Simulation summary

| Compound | Symmetry | System | Method | Remark | Result |
|---|---|---|---|---|---|
| hexagonal GaN | - | N-site F paired with Ga-site Li (F_N–Li_Ga), charge +1, spin 1/2, about Cs symmetry, nucleus: N with 4 Ga at 1.95 to 1.96 Å, 3.0 Å from the atom with the most spin, mean of 2 alike | HSE | - | isotropic ¹⁴N hyperfine coupling a 3.75 MHz; axial ¹⁴N hyperfine coupling b (A∥ = a + 2b) 2.57 MHz; quadrupole coupling eQVzz/h of ¹⁴N 0.27 MHz; field-gradient asymmetry η 0.25; net spin on the atom (in its Voronoi cell) 0.045 electrons; net s spin on the atom (in its PAW sphere) 0.002 electrons |
| w-AlN | - | Al-site Hf paired with Al-site Ti (Hf_Al–Ti_Al), charge +1, spin 1/2, about Cs symmetry, nucleus: N with 2 Al at 1.88 Å, 1 Hf at 2.01 Å and 1 Ti at 2.08 Å, 2.08 Å from the atom with the most spin | DD-PBE0 on HSE06 geometries | - | isotropic ¹⁴N hyperfine coupling a -3.27 MHz; axial ¹⁴N hyperfine coupling b (A∥ = a + 2b) 1.57 MHz; quadrupole coupling eQVzz/h of ¹⁴N -1.13 MHz; net spin on the atom (in its Voronoi cell) 0.037 electrons |
| beta-Si₃N₄ | - | Rh interstitial (Rhᵢ), charge +1, spin 1, about S6 symmetry, nucleus: N with 3 Si at 1.76 Å and 1 Rh at 2.46 Å, 2.46 Å from the atom with the most spin, mean of 6 alike | HSE | - | isotropic ¹⁴N hyperfine coupling a 7.03 MHz; axial ¹⁴N hyperfine coupling b (A∥ = a + 2b) 1.83 MHz; quadrupole coupling eQVzz/h of ¹⁴N -1.40 MHz; field-gradient asymmetry η 0.14; net spin on the atom (in its Voronoi cell) 0.059 electrons; net s spin on the atom (in its PAW sphere) 0.005 electrons |
| ordered Hf₀.₅Zr₀.₅O₂ | No. 7 | O-site F paired with O-site N (F_O–N_O), polar orthorhombic phase, Hf and Zr in alternate (001) planes, charge +1, spin 1/2, on the O site with 1 Hf and 2 Zr at a mean 2.11 Å and the O site with 2 Hf and 1 Zr at a mean 2.11 Å, about C1 symmetry, nucleus: N with 2 Hf at 2.11 to 2.17 Å and 1 Zr at 2.22 Å, part of the defect and with the most spin | r2SCAN on HSE06 geometries | this charge is never the stable one; in a test radical the isotropic part was over 25% off the all-electron value | isotropic ¹⁴N hyperfine coupling a 43.7 MHz; axial ¹⁴N hyperfine coupling b (A∥ = a + 2b) 37.2 MHz |
| anatase (TiO₂) | - | O-site N paired with Ti-site Y (N_O–Y_Ti), charge -1, spin 1/2, about C2v symmetry, nucleus: N with 2 Ti at 1.97 Å and 1 Y at 2.34 Å, part of the defect and with the most spin | r2SCAN on HSE06 geometries | this charge is never the stable one; in a test radical the isotropic part was over 25% off the all-electron value | isotropic ¹⁴N hyperfine coupling a 42.5 MHz; axial ¹⁴N hyperfine coupling b (A∥ = a + 2b) 36.2 MHz |
| c-BN | - | B-site Be paired with B-site Mg (Be_B–Mg_B), charge -1, spin 1/2, about Cs symmetry, nucleus: N with 3 B at 1.53 to 1.54 Å and 1 Be at 1.67 Å, 2.42 Å from the atom with the most spin | PBEsol on HSE06 geometries | - | isotropic ¹⁴N hyperfine coupling a 8.78 MHz; axial ¹⁴N hyperfine coupling b (A∥ = a + 2b) 7.27 MHz; quadrupole coupling eQVzz/h of ¹⁴N -0.90 MHz; net spin on the atom (in its Voronoi cell) 0.123 electrons |
| 4H-SiC | P63mc | Cl on C's site next to N on C's site, 4H polytype, charge -1, spin 1/2, on the hexagonal site of C and the hexagonal site of C, about C1 symmetry, nucleus: N with 3 Si at 1.75 to 1.78 Å, part of the defect, 3.54 Å from the atom with the most spin | r2SCAN on HSE06 geometries | in a test radical the isotropic part was over 25% off the all-electron value | isotropic ¹⁴N hyperfine coupling a 1.43 MHz; axial ¹⁴N hyperfine coupling b (A∥ = a + 2b) 0.09 MHz |
| monoclinic HfO2 | P21/c | N on O's site next to Sn on Hf's site, charge 0, spin 1/2, on the O site with 3 Hf at a mean 2.08 Å, about C1 symmetry, nucleus: N with 1 Sn at 2.06 Å and 2 Hf at 2.16 to 2.19 Å, part of the defect and with the most spin | r2SCAN on HSE06 geometries | this charge is never the stable one; in a test radical the isotropic part was over 25% off the all-electron value | isotropic ¹⁴N hyperfine coupling a 47.8 MHz; axial ¹⁴N hyperfine coupling b (A∥ = a + 2b) 38.4 MHz |